Computed values

With PBE+D3(BJ), we obtain for a sheet of ZrNCl (space group R-3m) (3 layers) an ionization potential of 6.55 eV.

With r²SCAN+rVV10, we obtain for a two-dimensional crystal of BiSbTe3 (space group #160) (2 layers thick) (remark: doubtful) an ionization potential of 5.00 eV.

Calculations on the (11-20) face of Al2PAs (space group #160) (13.9 Å thick film) with DFT (PBE) yield an ionization potential of 5.45 eV.

Calculations on the (11-20) face of wurtzite tin carbide (space group #186) (7.1 Å layer with hydrogen surface passivation) with HSE06@PBE yield an ionization potential of 5.25 eV.